First-principles data

aqueous conversion of [In(C6H4NO2)(H2O)4]²⁺ (octahedral, singlet, ligand bound by 1 carboxyl O and 1 ring N) to [In(C6H4NO2)(H2O)5]²⁺ (capped trigonal prismatic, singlet, ligand bound by 1 carboxyl O and 1 ring N), balanced by liquid water; ligand, in any protonation state: picolinate
functional: LC-ωPBE-D3(BJ)/SMD//B3LYP-D4 with no outer waters
remark: not checked against measurements
standard Gibbs energy change at 25 °C: 18.1 kJ/mol

overlayer of F atoms on hexagonal MoSi₂(101̄1) (Si termination), 1.07 nm² cell
functional: rev-vdW-DF2
remark: the surface itself rearranges; at best metastable in rev-vdW-DF2; may be far too high, as forms that rebuild the surface were set aside
work function (15.0 per nm²): 6.20 eV
mean Bader charge per adsorbate (15.0 per nm²): -0.85 e
work function (16.9 per nm²): 6.73 eV
mean Bader charge per adsorbate (16.9 per nm²): -0.84 e
work function (19.7 per nm²): 7.11 eV
mean Bader charge per adsorbate (19.7 per nm²): -0.85 e

low-density a-InGaZnO₄ (ρ = 5.24 g/cm³), Zn atom (bonded to 3 O and 1 H; to 4 O without the defect; 1.82 Å from the defect) at an O vacancy holding one H (charge -1; as H on metal; the missing O was bonded to 2 In, 1 Ga and 1 Zn; nearest metals Zn at 1.8 Å, Ga at 1.9 Å, In at 2.0 Å, In at 2.6 Å and In at 3.8 Å)
functional: HSE06 on r2SCAN geometries
remark: such values missed their lab check; a learned potential made the glass; it may ionize in a larger cell; metals trap two of the electrons, and in HSE06 such forms are almost never as stable as charge +1
quadrupole coupling C_Q of ⁶⁷Zn: 29.3 MHz

hafnon (HfSiO₄), N_O defect, charge 0, spin 1/2, about Cs symmetry, nucleus: O with 1 Si at 1.62 Å and 2 Hf at 2.11 to 2.26 Å, 2.81 Å from the atom with the most spin, mean of 2 alike
functional: HSE
remark: the sign means little, as η is near 1
quadrupole coupling eQVzz/h of ¹⁷O: 2.71 MHz
field-gradient asymmetry η: 0.99

Sc–I pair (neutral atoms, isolated), lowest electronic state found, spin-unrestricted
functional: scalar-relativistic r2SCAN
net number of unpaired spins (1.5 Å apart): 2
net number of unpaired spins (1.6 Å apart): 2
net number of unpaired spins (1.8 Å apart): 0.00
net number of unpaired spins (2 Å apart): 0.00
net number of unpaired spins (2.2 Å apart): 2
net number of unpaired spins (2.4 Å apart): 2

amorphous mixed oxide of indium, gallium and zinc in the atomic proportions 5:1:6, O atom (bonded to 1 In and 3 Zn; to 4 Zn without the defect; 2.62 Å from the defect) at interstitial H (charge -1; as H on metal; nearest metals Zn at 1.7 Å, Zn at 1.7 Å, Zn at 1.8 Å, In at 2.9 Å and Zn at 3.3 Å)
functional: r²SCAN
remark: not checked against measurements; a learned potential made the glass; usually not the lowest form at this charge; includes a lasting rearrangement of the glass; without the cell's charged background, about 0.2 eV higher per unit of positive charge; with the core hole its sign may differ
initial-state O 1s binding-energy shift (relative to its element's mean in the defect-free film): -0.24 eV
initial-state O 1s binding-energy shift (relative to the same atom without the defect): -0.28 eV

PtAl (P2₁3, #198), free-standing [110] NW (diameter 0.8 nm), 24 atoms per repeat, as Al12Pt12, 300 K, current along the wire
functional: r²SCAN
remark: not checked against measurements
ballistic conductance: 2.84 G₀
ballistic conductance per cross-sectional area: 0.437 ×10¹⁵ S/m²
ratio to the bulk's ballistic conductance per area: 2.23
ratio to the bulk's conductivity (at the same constant relaxation time): 1.10

the reaction MoOF4* → MoF4* + O* on Mo(110)
functional: harmonic transition-state theory on RPBE//rev-vdW-DF2
remark: the barrier may be too low, as DFT didn't follow the whole path; it probably has a faster way to split
log10 of the forward rate constant in s⁻¹ (200 °C): 11.7
log10 of the forward rate constant in s⁻¹ (300 °C): 11.9
log10 of the forward rate constant in s⁻¹ (400 °C): 12.0
log10 of the backward rate constant in s⁻¹ (300 °C, per site at unit coverages): 3.3
log10 of the reaction probability per collision from the gas (300 °C): 0.0